First-principles data

Crystal; Space group; Theory; Remark; ω_max(Γ) [1/cm]
Au3In3Sb; R-3; MACE-MPA-0 (machine-learned potential); without LO-TO splitting; 133
ordered ZnS0.2Te0.8; Imm2; DFT-PBEsol; without LO-TO splitting; 297
Cu2VS4; P-42m; rVV10; without LO-TO splitting; 446
ordered Ca2NBr0.5I0.5; R-3m; DFT-PBEsol; without LO-TO splitting; 476